Computed values

formula, space group, theory, VB1–VB2 splitting [eV]
ZnSnP4O12, "C2/c, no. 15", r²SCAN, 0.00
CaHgBr2, "R-3m, no. 166", r2SCAN+rVV10, 2.29
C17H17NO, "P2_1, no. 4", r2SCAN+rVV10, 0.00
BaBi2F8, "C2/m, no. 12", r²SCAN, 0.33